Calculated properties

dehydrated amorphous SiO$_2$ with strained, exposed Si sites and 1.4 free OH/nm², C atom (bonded to 2 H and 2 C) of intact adsorbed Si(nPr)(OMe)3, 0.69 nm⁻² coverage
functional: r²SCAN on r²SCAN+rVV10 geometries
remark: one small patch, and a learned potential made the glass; the surface is metastable, as it has a lower form
initial-state Bader charge of C (no core hole): 0.07 e
QTAIM charge of C in the presence of the core hole, including the hole's charge: -1.03 e
Bader electrons gained by the adsorbate upon core-hole creation (overestimates the charge transfer): 0.07